When cyclo[CH(O)CH2CH2CHCHCH2CH2CH] adsorbed on Pt(111) is calculated with RPBE//rev-vdW-DF2 (remark: the same calculation in rev-vdW-DF2 missed its lab check), the formation energy (against H2O(g), CH4(g) and H2(g)) is 10.89 eV.
We ran HSE06 on interstitial H near the interface of Si2N2O on Si(001) (0.5 Å into the Si from interface 1, bonded to 1 Si at charge +1, bonded to 1 Si at charge -1, Fermi level at the VBM of Si, against H2 molecules) (remark: one site in one model; includes a wider rearrangement of the stack; not checked against measurements) and found that its formation energy (charge +1) is -0.10 eV.
When NH2NH adsorbed on Rh(211) already carrying 2.8 CH2CHCH2 adsorbates per square nanometre (1.07 nm² surface supercell) is calculated with RPBE//rev-vdW-DF2 (remark: the same calculation in rev-vdW-DF2 missed its lab check on clean surfaces; the layer rearranges into a higher form than its reference, and a lower one may exist), the formation energy (against NH3(g) and H2(g)) is 2.12 eV and the change in adsorption energy from the clean surface (positive if weaker) is 0.82 eV.
We ran HSE06 on an N vacancy near the interface of SiO2 on the polar faces of GaN (5.9 Å into the GaN from interface 2, the N face, (000-1), of GaN against SiO2, at a site bonded to 4 Ga, Fermi level at the VBM of GaN, against N2 molecules) (remark: one site in one model; not converged with the cell's size; not checked against measurements) and found that its formation energy (charge +3) is 0.11 eV.